## amorphous Si85Sc10Y5 oxide
a learned potential results
mass per unit volume: 2.388 g/cm^3
atomic number density: 66.143 atoms/nm³
mean cationic coordination number: 4.190

## glassy Hf0.4La0.25Ta0.23Sr0.12O1.87
r2SCAN+rVV10 results
remark: a learned potential made the glass
mass per unit volume: 7.70 g/cm^3

## glassy Ge0.42S0.58
r2SCAN+rVV10 results
remark: a learned potential made the glass
mass per unit volume: 3.24 g/cm^3

## amorphous Ge16Sb16Se68
r2SCAN+rVV10 results
remark: a learned potential made the glass
density (d): 4.565 g/cm^3
Young's modulus: 15.817 GPa
average CN: 2.523
avg. bond length: 2.478 Å
energy of formation: -0.169 eV per atom

## glassy Hf0.4Zr0.35Ta0.25O2.125
r2SCAN+rVV10 results
remark: a learned potential made the glass
density (d): 7.733 g/cm^3
Young's modulus: 132.800 GPa
mean cationic coordination number ⟨CN⟩: 6.333
avg. bond length: 2.088 Å
energy of formation: -3.513 eV per atom

## glassy As0.19Sb0.33Te0.48
r2SCAN+rVV10 results
remark: a learned potential made the glass
density (d): 5.738 g/cm^3
Young's modulus: 22.410 GPa
average CN: 2.717
avg. bond length: 2.808 Å
energy of formation: 0.043 eV per atom

## melt-quenched amorphous Fe0.72Zr0.12B0.16
r2SCAN results
remark: a learned potential made the glass
mass per unit volume: 7.27 g/cm^3

## glassy Al0.56Si0.3La0.14O1.65
r2SCAN+rVV10 results
remark: a learned potential made the glass
mass per unit volume: 3.52 g/cm^3

## glassy LaScOxNy (La:Sc = 95:5, O:N = 81:19)
r2SCAN+rVV10 results
remark: a learned potential made the glass
mass per unit volume: 5.97 g/cm^3

## glassy O0.5714Ga0.2857Zn0.1429
r2SCAN+rVV10 results
remark: a learned potential made the glass
mass per unit volume: 5.30 g/cm^3

## amorphous Fe65B23Co12
r2SCAN results
remark: a learned potential made the glass
density (d): 7.444 g/cm^3
average CN: 12.16
avg. bond length: 2.445 Å
energy of formation: 0.006 eV per atom

## glassy Al0.64Zn0.36O1.32
r2SCAN+rVV10 results
remark: a learned potential made the glass
mass per unit volume: 3.84 g/cm^3

## glassy Si0.85Al0.15O1.925
r2SCAN+rVV10 results
remark: a learned potential made the glass
mass per unit volume: 2.34 g/cm^3

## melt-quenched amorphous Mo0.43Ta0.35W0.22
r2SCAN results
remark: a learned potential made the glass
density (d): 14.123 g/cm^3
average CN: 12.909
avg. bond length: 2.933 Å
energy of formation: 0.249 eV per atom

## glassy Zr0.72Ti0.18N0.1
r2SCAN results
remark: a learned potential made the glass; some cells are partly ordered
mass per unit volume: 6.15 g/cm^3

## amorphous Ge40Sb26Se20Te14
r2SCAN+rVV10 results
remark: a learned potential made the glass
mass per unit volume: 5.40 g/cm^3

## glassy AlSiSrOxNy (Al:Si:Sr = 48:47:5, O:N = 77:23)
a learned potential results
mass per unit volume: 2.842 g/cm^3
atomic number density: 79.722 atoms/nm³
mean cationic coordination number: 4.283

## glassy Hf0.31Al0.28Ta0.21Si0.2O1.965
r2SCAN+rVV10 results
remark: a learned potential made the glass
density (d): 6.078 g/cm^3
Young's modulus: 112.538 GPa
mean cationic coordination number ⟨CN⟩: 5.215
avg. bond length: 1.928 Å
energy of formation: -3.259 eV per atom

## amorphous As31Sb14Te55
a learned potential results
mass per unit volume: 5.644 g/cm^3
atomic number density: 30.771 atoms/nm³
mean coordination number (MCN): 2.775

## glassy Sn0.37Zn0.34Si0.29O1.66
r2SCAN+rVV10 results
remark: a learned potential made the glass
density (d): 4.914 g/cm^3
Young's modulus: 92.494 GPa
mean cationic coordination number ⟨CN⟩: 4.722
avg. bond length: 1.926 Å
energy of formation: -2.072 eV per atom

## melt-quenched amorphous Mo0.4Al0.23Y0.2Zr0.17
r2SCAN results
remark: a learned potential made the glass
mass per unit volume: 6.40 g/cm^3

## glassy In0.63Sn0.32Mg0.05O1.635
r2SCAN+rVV10 results
remark: a learned potential made the glass
density (d): 6.624 g/cm^3
Young's modulus: 113.117 GPa
mean cationic coordination number ⟨CN⟩: 5.655
avg. bond length: 2.124 Å
energy of formation: -1.825 eV per atom

## glassy In0.72Zn0.16Sn0.12O1.48
r2SCAN+rVV10 results
remark: a learned potential made the glass
density (d): 6.765 g/cm^3
Young's modulus: 112.456 GPa
mean cationic coordination number ⟨CN⟩: 5.474
avg. bond length: 2.129 Å
energy of formation: -1.757 eV per atom

## amorphous Zr58Cu26Ni16
r2SCAN results
remark: a learned potential made the glass
density (d): 7.225 g/cm^3
average CN: 12.127
avg. bond length: 2.946 Å
energy of formation: -0.110 eV per atom

## amorphous Ge17Ag10S73
r2SCAN+rVV10 results
remark: a learned potential made the glass
mass per unit volume: 3.16 g/cm^3

## glassy AlLaOxNy (Al:La = 52:48, O:N = 59:41)
r2SCAN+rVV10 results
remark: a learned potential made the glass
density (d): 5.047 g/cm^3
Young's modulus: 111.439 GPa
mean cationic coordination number ⟨CN⟩: 5.204
avg. bond length: 2.253 Å
energy of formation: -2.602 eV per atom

## glassy Hf0.74Mg0.19Al0.07O1.775
r2SCAN+rVV10 results
remark: a learned potential made the glass
mass per unit volume: 8.41 g/cm^3

## amorphous Fe59Co21Hf20
r2SCAN results
remark: a learned potential made the glass
density (d): 9.918 g/cm^3
average CN: 12.44
avg. bond length: 2.680 Å
energy of formation: -0.006 eV per atom

## glassy SiAlHfOxNy (Si:Al:Hf = 50:32:18, O:N = 50:50)
r2SCAN+rVV10 results
remark: a learned potential made the glass
mass per unit volume: 4.31 g/cm^3

## melt-quenched amorphous Co0.51Cr0.34B0.15
r2SCAN results
remark: a learned potential made the glass
density (d): 7.654 g/cm^3
average CN: 12.285
avg. bond length: 2.485 Å
energy of formation: 0.185 eV per atom

## glassy Ge0.32Te0.1Se0.3S0.28
r2SCAN+rVV10 results
remark: a learned potential made the glass
density (d): 3.816 g/cm^3
Young's modulus: 17.472 GPa
average CN: 2.627
avg. bond length: 2.355 Å
energy of formation: -0.198 eV per atom

## glassy Si0.61Ti0.25Al0.08Zr0.06O1.96
r2SCAN+rVV10 results
remark: a learned potential made the glass
mass per unit volume: 2.82 g/cm^3